Computed values

1. monoclinic hafnia, defect pair of Sn substituting for Hf and H at an interstitial site, total spin moment of 0 μB in the +1 charge state and 1 μB in the 0 charge state: r2SCAN (remark: one charge is never the lowest (negative U); the host also self-traps holes; such barriers missed their lab check, and real ones can be far lower) height of the crossing point above the initial-state minimum in the configuration coordinate diagram, hole capture at q = 0 1.37 eV
2. wurtzite gallium nitride, defect pair of Al substituting for Ga and Be substituting for Ga, total spin moment of 1 μB in the 0 charge state and 0 μB in the -1 charge state: r2SCAN (remark: one charge would lose its carrier to a band; such barriers missed their lab check, and real ones can be far lower) Eb,n (classical, CC diagram, q = 0 before capture) 0.90 eV
3. 3C-silicon carbide [#216], Mg substituting for Si, total spin moment of 2 μB in the 0 charge state and 1 μB in the -1 charge state: r2SCAN (remark: from an extrapolated curve; such barriers missed their lab check, and real ones can be far lower) height of the crossing point above the initial-state minimum in the configuration coordinate diagram, hole capture at q = -1 0.26 eV
4. wurtzite aluminum nitride, defect pair of Ga substituting for Al and the N vacancy, total magnetic moment 1 μB for q = 0 and 0 μB for q = -1, metastable configuration at q = 0: HISS (remark: such barriers missed their lab check, and real ones can be far lower) Eb,n (classical, CC diagram, q = 0 before capture) 0.16 eV, Marcus-theory energy barrier to electron capture, initial charge 0 0.14 eV
5. α-aluminum oxide, Cu at an interstitial site, total magnetic moment 1 μB for q = 0 and 0 μB for q = -1, metastable configuration at q = 0: HISS (remark: one charge is never the lowest (negative U); one vibration describes it poorly; such barriers missed their lab check, and real ones can be far lower) Eb,n (classical, CC diagram, q = 0 before capture) 0.01 eV, Marcus-theory energy barrier to electron capture, initial charge 0 0.01 eV